DFT results

CaGa$_2$Se$_4$ in Fddd, no. 70 by r2SCAN -> energy above the convex hull 0.0 meV per atom, cohesive energy 3.73 eV atom⁻¹, ρ 4.62 g/cm3 [experiment: density 4.68 g/cm³ (BaIn2Se4 type, directly measured density)]